First-principles data

Crystal	Space group	Case	Method	Remark	Result
clean Mo(110) surface	-	reaction pyridine → C5H4N* + H* (by C-H scission), in-plane cell area 1.12 nm², pressure of the gas 10 Pa	transition-state theory on rev-vdW-DF2//r²SCAN+rVV10	this method missed its lab check on sticking probabilities	Arrhenius parameter Ea for the rate constant from the adsorbed state at 250 °C 0.64 eV; log10 of the surface reaction rate constant relative to the adsorbed state, k in s⁻¹, T = 250 °C 7.2; log10(k_rev/s⁻¹) at 250 °C 5.4; log10 of the fraction of impinging molecules that react at 250 °C 0.0
SbS2⁻(g) → SbS⁻(g) + S(g)	-	-	ωB97M-V//ωB97X-D3(BJ)	not checked against measurements	dissociation energy at 0 K 4.06 eV
Cl on O's site in amorphous In-Ga oxide (In:Ga = 2:1)	-	at an O site originally bonded to Ga at 1.87 Å, Ga at 1.89 Å, In at 2.41 Å, In at 2.47 Å, Fermi level at the conduction band minimum, against ½Cl2 and ½O2	HSE06 (relaxed in HSE06)	a learned potential made the glass; not checked against measurements; one site in one model	formation energy of the defect in the +1 charge state 2.30 eV; formation energy of the defect in the -1 charge state 3.59 eV
the gas-phase reaction MoO2 → MoO + O	-	-	CCSD(T)//PBE0-D3(BJ)	not checked against measurements; a large T1 diagnostic	enthalpy of reaction at 298 K 625.9 kJ/mol
gaseous SnI4	-	name: tin tetraiodide	binary-encounter-Bethe (BEB) theory on Hartree-Fock orbitals with an ωB97M-V threshold	not checked against measurements	total electron ionization (EI) cross-section maximum 24.1 Å²; peak position of the electron-impact ionization cross section 54 eV
θ-CuAl2 (101)[010] STGB containing Ni substituted for Al	-	4.34 solutes per nm² of boundary	r²SCAN + Landauer transport	this method missed its lab check on pure metals' clean boundaries; a lower structure of the clean boundary exists; the functionals differ widely on the added resistance; may not be converged	ΔRA relative to the clean boundary 0.030 fΩ m²; area-specific resistance 0.699 fΩ m²; ⟨R⟩, average electron reflection probability 40.6 %; area-normalized Landauer conductance 0.5806 ×10¹⁵ S/m²
wurtzite AlN with Zn on 8.33% of the cation sites and O on 8.33% of the anion sites	-	zero stress, single Al44Zn4N44O4 SQS, monodomain state	HSE06	not checked against measurements	elastic constant C11 380 GPa; elastic constant C12 135 GPa; elastic constant C13 108 GPa; elastic constant C33 366 GPa; elastic constant C44 113 GPa
PhSH adsorbed on TiN(111), with a full layer of O in the places of the next N, and H on one O in three	-	coverage 1.08 per nm², intact	r²SCAN+rVV10	not checked against measurements; an idealized termination	E_slab+ads − E_slab − E_ads,free -0.87 eV
4H-SiC	P63mc	interstitial C, 4H polytype, charge +1, spin 1/2, about C1 symmetry, nucleus: C with 4 Si at 1.84 to 1.89 Å, 2.79 Å from the atom with the most spin	r²SCAN on HSE06 geometries	in a test radical the isotropic part was over 25% off the all-electron value	¹³C isotropic hyperfine parameter a_iso 23.5 MHz; ¹³C anisotropic hyperfine parameter b (A∥ = a + 2b) 3.80 MHz
the reaction CH3* → CH2* + H* on Sc/Si-terminated ScSi(010) (axes c < a < b)	-	-	harmonic transition-state theory on RPBE//rev-vdW-DF2	the program warned about an electronic state	base-10 logarithm of the forward reaction rate constant in s⁻¹ at 200 °C -3.9; base-10 logarithm of the forward reaction rate constant in s⁻¹ at 300 °C -1.0; base-10 logarithm of the forward reaction rate constant in s⁻¹ at 400 °C 1.0; log10 of the backward rate constant in site⁻¹ s⁻¹ at 300 °C and unit coverages 5.0
RuSi	Pm-3m	freestanding (111) thin film (t = 1.09 nm), thickness 13 atomic layers, two Si-terminated surfaces, T = 300 K, I ∥ [10-1]	PBEsol on rescaled r²SCAN geometries	not checked against measurements	ballistic-limit G/W (chemical potential shift Δμ = -0.2 eV) 8.50 G₀/nm; ballistic-limit G/W (chemical potential shift Δμ = -0.1 eV) 7.72 G₀/nm; ballistic-limit G/W (chemical potential shift Δμ = +0.1 eV) 6.48 G₀/nm; ballistic-limit G/W (chemical potential shift Δμ = +0.2 eV) 6.21 G₀/nm
bare Ru(0001)	-	reaction OMe* → O* + CH3* (ligand's decomposition on a metal; following MeOH → OMe* + H), 1.01 nm² cell	RPBE//r²SCAN+rVV10	not checked against measurements	reaction energy -0.62 eV; ΔE_rxn, product at the best site found -0.74 eV
the reaction BHF2* → BF2* + H* on W(110)	-	-	r²SCAN+rVV10//rev-vdW-DF2	the same calculation in rev-vdW-DF2 missed its lab check	activation barrier relative to the adsorbed reactant 0.25 eV; ETS relative to the gas-phase reactant -1.31 eV
amorphous indium gallium zinc oxide with an atomic ratio of In:Ga:Zn = 4:1:1	-	O atom (of a hydroxyl; neighbours In at 2.16 Å (which has 5 O), In at 2.18 Å (5 O); H at 0.982 Å; 0.98 Å from the defect) at an O vacancy holding two H (charge +2; as one H on metal and a hydroxyl; the missing O was bonded to 3 In and 1 Ga; nearest metals In at 2.2 Å, In at 2.2 Å, In at 2.3 Å, Ga at 2.4 Å and In at 3.1 Å)	HSE06 on r²SCAN geometries	such values missed their lab check; a learned potential made the glass; the sign means little, as η is near 1	nuclear quadrupole coupling constant C_Q of ¹⁷O 5.73 MHz; ηQ 0.81
an isolated pair of neutral Ne and Fe atoms	-	lowest electronic state found	scalar-relativistic r²SCAN	-	gap from the lowest to the next electron configuration found with the atoms 1.8 Å apart 0.27 eV; gap from the lowest to the next electron configuration found with the atoms 2 Å apart 0.19 eV; gap from the lowest to the next electron configuration found with the atoms 2.2 Å apart 0.16 eV; gap from the lowest to the next electron configuration found with the atoms 2.4 Å apart 0.14 eV; gap from the lowest to the next electron configuration found with the atoms 2.6 Å apart 0.10 eV; gap from the lowest to the next electron configuration found with the atoms 2.8 Å apart 0.06 eV
amorphous In-Ga oxide (In:Ga = 1:1)	-	O atom (bonded to 4 In; 2.83 Å from the defect) at interstitial H (charge -1; as a hydroxyl; nearest metals In at 2.4 Å, In at 2.5 Å, Ga at 2.8 Å, In at 2.9 Å and In at 3.0 Å)	r2SCAN	not checked against measurements; a learned potential made the glass; it may ionize in a larger cell; metals trap two of the electrons, and in HSE06 such forms are almost never as stable as charge +1; includes a lasting rearrangement of the glass; without the cell's charged background, about 0.2 eV higher per unit of positive charge; with the core hole its sign may differ	O 1s binding energy shift without final-state effects, relative to the O average in the defect-free film -0.34 eV; O 1s binding energy shift without final-state effects, relative to the same atom in the absence of the defect -0.40 eV
ZB GaAs	-	germanium hopping between interstitial positions, path: the lowest for long-range travel, charge +2	r2SCAN	this method missed its lab check	lowest eigenvalue of the saddle-point elastic dipole tensor relative to the orientation-averaged ground state (positive for lattice expansion) -0.9 eV; second-largest eigenvalue of the migration dipole tensor P_sad − ⟨Pgs⟩, ground state averaged over its orientations, positive sign for dilation 2.2 eV; ΔP_max, largest principal elastic dipole of the transition state after subtracting the orientation-averaged ground-state dipole (positive for dilatation of the crystal) 11.2 eV
gas-phase reaction WO2Cl2 + HF → WO2FCl + HCl	-	-	ωB97M(2)//PBE0-D3(BJ)	not checked against measurements; the barrier from the reactants' complex may be much higher	enthalpy of activation, ΔH‡, at T = 298 K for a single step, with separated reactants as the zero of enthalpy 40.7 kJ/mol
Hf0.5Zr0.5O2:Y (Pca2₁, 18.8% cation-site substitution, 4.69% of O sites vacant for charge balance)	-	unstressed, one Hf13Zr13Y6O61 special quasi-random structure, single-domain, long axis labelled 1, positive 3 along the polarization relative to the fluorite parent phase	PBEsol	not checked against measurements; the polar phase is strongly distorted; a more distorted form of the stress-free polar phase is lower	elastic constant C44 66 GPa; elastic constant C55 61 GPa; elastic constant C66 83 GPa
periclase (MgO)	-	tin at the magnesium position, most stable configuration of each charge state	HSE06	not checked against measurements	diagonal component of the isotropic elastic dipole tensor, P11 = P22 = P33 (charge state +2, EF at VBM, positive for lattice expansion) 8.7 eV
gamma-MoNi3	-	orientation-averaged, single crystal, fully diffuse surfaces, a < b	r²SCAN with spin–orbit coupling + a Boltzmann size-effect model	not checked against measurements; its bulk resistivity comes from a calculation that missed its lab check	electrical resistivity as a 5 nm thin film at 295 K 61.7 μΩ cm; electrical resistivity as a 10 nm thin film at 295 K 50.0 μΩ cm; electrical resistivity as a 20 nm thin film at 295 K 44.2 μΩ cm; electrical resistivity as a 50 nm thin film at 295 K 40.9 μΩ cm
diamond (C)	-	chlorine at a substitutional site, most stable configuration of each charge state	DD-r²SCAN	the spin is unsure	(+/0) charge transition level above the VBM 2.77 eV; linear pressure coefficient of ε(+1/0) − E_VBM 5 meV/GPa; pressure coefficient of the energy separation from the (+1/0) level up to the CBM 1 meV/GPa
w-AlN:Y with Y at 8.33% of cation sites	-	(0001) film, -1% biaxial strain, one Al44Y4N48 SQS, single-domain	r2SCAN	not checked against measurements	elastic constant C11 371 GPa; elastic constant C12 151 GPa; elastic constant C13 117 GPa; elastic constant C33 350 GPa; elastic constant C44 105 GPa
(100) germanium with a 2×1 dimer reconstruction and every dimer atom singly Cl-terminated	-	etch step (*Ge)2(*GeCl)GeCl + H2O(g) → (*Ge)2(*GeCl)Ge(OH) + HCl(g) (H2O replacing Cl), supercell cross-section 1.28 nm²	HSE06-D3(BJ)//r²SCAN+rVV10	r2SCAN+rVV10 missed its lab check on barriers	reaction barrier measured from the adsorbed initial state 0.89 eV; energy of the transition state with respect to the infinitely separated reactants 0.39 eV; energy barrier for the back reaction from the adsorbed product complex 0.02 eV; overall activation barrier including desorption (largest uphill energy difference from any state to a later one) 1.15 eV